Calculated properties

When Rh self-diffusion along the Σ3 (112)[1-10] symmetric tilt grain boundary in fcc Rh is calculated with r²SCAN (remark: this method missed its lab check), the V_Rh formation energy is 1.56 eV and the self-interstitial formation energy E<sub>f</sub>^SIA of Rh is 2.86 eV.

When Rh self-diffusion along the coincidence interface of Rh(111) with Si-terminated 3C-SiC(111) (lattices matched 4:3 by surface cells, in-plane rotation 30°, SiC lattice strained to fit by 0.7% and 0.7%) is calculated with RPBE (remark: the same calculation in r2SCAN missed its lab check; an idealized interface; may depend on the cell's width), the V_Rh formation energy is 1.35 eV.